MgLi₂SiS₄ (I-42m) by PBEsol → volume 19.7 Å³/atom
CoAl₅ (P-62m) by SevenNet-0 (machine-learned potential) (remark: without LO-TO splitting) → highest phonon wavenumber at q = 0 (without LO–TO splitting) 336 cm-1
Sc2Si4O11 (P-1) by r²SCAN+D3(BJ) → E_f -3.18 eV atom⁻¹
LiMgBN₂ (I-4m2) by HSE06 → E_f -0.97 eV atom⁻¹
Pb₃ZnSnS₅ (R3m) by AM05 → average DOS within approximately ±0.2 eV of the Fermi level 0.016 states/eV per atom
LiLuNiGe (F-43m), on the lattice of LiLuNiSi by r2SCAN → calculated bandgap energy 0.74 eV
alpha-B2O3 (P3121), started as P31 by r2SCAN → E_f -2.57 eV atom⁻¹ [experimental value: formation enthalpy = -1272.8 kJ/mol (hexagonal, 298 K)]
ordered Hf₁.₅Ti₀.₅CO (P-3m1) by SevenNet-l3i5 (machine-learned potential) → Hill-averaged shear modulus GH 48.94 GPa, E_Hill 136.4 GPa, elastic stiffness constant C11 331.5 GPa, elastic stiffness constant C12 153.3 GPa, elastic stiffness constant C13 146.4 GPa, elastic stiffness constant C33 381.3 GPa
AuAgGa₂ (Cmcm) by HSE06 → average DOS within approximately ±0.2 eV of the Fermi level 0.257 states/eV per atom
CoAg₃Au₃In₅ (P3m1) by r2SCAN (remark: doubtful: the run may have ended in a false, metastable or unconverged electronic or spin state) → calculated density 9.889 g/cm^3, mean nearest-neighbour distance 2.821 Å, a 5.697 Å, lattice parameter c 9.245 Å, Co-site bond length averaged over the 15 nearest neighbours 3.213 Å
Ta₂W₄Mo (R-3m) by r2SCAN → E_f -0.12 eV atom⁻¹
Zr₂Nb₂FeCo (P42₁2) by PBEsol → calculated density 8.226 g/cm^3, mean nearest-neighbour distance 2.571 Å, a 6.124 Å, lattice parameter c 5.200 Å, Nb-site bond length averaged over the 15 nearest neighbours 3.025 Å
HfReS₂Se₂ (P-3m1) by HSE06 (remark: doubtful: it includes the strain energy of another functional's geometry) → E_f -0.89 eV atom⁻¹
Zn6Se4TeS (C222) by PBEsol → volume 22.7 Å³/atom
CaAgTeBr (R-3m) by PET-MAD-S 1.6+D3(BJ) (machine-learned potential) → elastic stiffness constant C44 13.19 GPa, VRH Poisson's ratio 0.301
WCl₆ (R-3), at 1.5 GPa by rev-vdW-DF2 (remark: doubtful) → CBM effective mass 0.87 m_0